Formula & Symmetry & Case & Theory & Surface energy [J/m²] \\
\hline
V7Cr & I4/mmm & (100) surface, 4.2 Å film & PET-OMat-S (machine-learned potential) & 2.48 \\